Within r²SCAN, orthorhombic Nb6Mo5Al (Immm, orthorhombic) is found to have a volume per atom of 16.7 Å³ per atom. tetragonal LaTa2Fe3 (P4/mmm, tetragonal) was studied in PET-OMat-S (machine-learned potential), where its volume per atom equals 16.2 Å³ per atom. monoclinic VSn2PtS8 (Cm, monoclinic) was studied in rVV10, where its volume per atom equals 21.6 Å³ per atom. Within PBEsol+U, tetragonal LiCuAlGaSe4 (I-4, tetragonal) is found to have a volume per atom of 22.0 Å³ per atom. tetragonal HfFe4Ge6 (I-42m, tetragonal) was studied in PBEsol, where its volume per atom equals 14.4 Å³ per atom. Within SevenNet-0 (machine-learned potential), hexagonal Sc2SnN (P63/mmc, hexagonal) is found to have a volume per atom of 17.2 Å³ per atom. Within MACE-MPA-0 (machine-learned potential), tetragonal Ba3LaMg10Si6 (I4mm, tetragonal) is found to have a volume per atom of 24.8 Å³ per atom. Within r²SCAN, WPd2Pt6 (Immm) is found to have a volume per atom of 15.2 Å³ per atom. tetragonal Li2InSbSe4 (I-4m2, tetragonal) was studied in HISS, where its volume per atom equals 22.0 Å³ per atom. tetragonal Ta3TiC4 (I4/mmm, tetragonal) was studied in PET-OMAD-S (machine-learned potential), where its volume per atom equals 10.7 Å³ per atom. Ti2FePtSb2 (I-42d) was studied in PBEsol, where its volume per atom equals 18.0 Å³ per atom. Pt6AuCu5 (Immm) was studied in PBEsol, where its volume per atom equals 13.7 Å³ per atom. Within r²SCAN, Zr4GaSnC2 (P-6m2) is found to have a volume per atom of 17.5 Å³ per atom. Within LC-ωPBE, orthorhombic AgGaTeSe (I212121, orthorhombic) is found to have a volume per atom of 26.4 Å³ per atom. cubic Ag6BiPSe8 (F-43m, cubic) was studied in N12, where its volume per atom equals 26.6 Å³ per atom. tetragonal SrCa5Zn4 (P4/mmm, tetragonal) was studied in r²SCAN, where its volume per atom equals 28.8 Å³ per atom. monoclinic CaAgAuGeS2Se2 (C2, monoclinic) was studied in HSE06, where its volume per atom equals 25.7 Å³ per atom. hexagonal Mg3La3Pd2In (P-62m, hexagonal) was studied in PBEsol, where its volume per atom equals 24.3 Å³ per atom. tetragonal CaScSe2 (P4/mmm, tetragonal) was studied in MACE-MPA-0 (machine-learned potential), where its volume per atom equals 23.2 Å³ per atom. Within MACE-MPA-0 (machine-learned potential), monoclinic CuAu3In5Sn3 (Cm, monoclinic) is found to have a volume per atom of 24.6 Å³ per atom. Within LDA, tetragonal Fe2Pd5Pt (I4/mmm, tetragonal) is found to have a volume per atom of 13.7 Å³ per atom. tetragonal VCu3 (I4/mmm, tetragonal) was studied in PBEsol, where its volume per atom equals 11.8 Å³ per atom. tetragonal SrCa2Al (P4mm, tetragonal) was studied in r²SCAN, where its volume per atom equals 36.9 Å³ per atom. Within PET-MAD-S 1.6 (machine-learned potential), trigonal Sr2PtSn6 (P-3m1, trigonal) is found to have a volume per atom of 27.2 Å³ per atom. orthorhombic Sc6Ir5 (Immm, orthorhombic) was studied in r2SCAN+SOC, where its volume per atom equals 17.8 Å³ per atom. monoclinic PdNiSb4 (P21/c, monoclinic) was studied in rVV10, where its volume per atom equals 23.1 Å³ per atom. Within PBEsol, monoclinic V2Pd2AgAu (C2, monoclinic) (remark: doubtful) is found to have a volume per atom of 14.6 Å³ per atom. Within rev-vdW-DF2, monoclinic PtPd3Se8 (C2/m, monoclinic) is found to have a volume per atom of 20.1 Å³ per atom. Within r²SCAN, orthorhombic MgPb2SSe2 (Imm2, orthorhombic) is found to have a volume per atom of 25.6 Å³ per atom. cubic Nb3Cr (Fm-3m, cubic) was studied in r²SCAN, where its volume per atom equals 16.3 Å³ per atom. hexagonal Ti5Ta (P-62m, hexagonal) was studied in PBEsol, where its volume per atom equals 16.9 Å³ per atom. tetragonal MnFeCu2Te4 (P-42m, tetragonal) was studied in MACE-MPA-0 (machine-learned potential) (remark: not the ground state), where its volume per atom equals 26.4 Å³ per atom.